Computed values

1. CsRbGeI4 [I4mm]: r2SCAN+rVV10 volume 44.9 Å³ per atom
2. La3Ir2Cu4 [C2/m]: r2SCAN meta-GGA elastic constant (C44) 19.8 GPa, elastic constant (C55) 27.6 GPa, elastic constant (C66) 21.0 GPa, elastic constant (C15) -8.8 GPa, elastic constant (C25) -21.1 GPa, elastic constant (C35) -10.0 GPa
3. PtCuZn2 [P4/mmm]: r2SCAN meta-GGA absorption of a small sphere in water (400 to 700 nm) 25 μm²/μm³, absorption of a small sphere in water (700 to 1350 nm) 2.2 μm²/μm³
4. AgZrO(AsO4) [C2/c]: r2SCAN meta-GGA distance to the next valence band 0.05 eV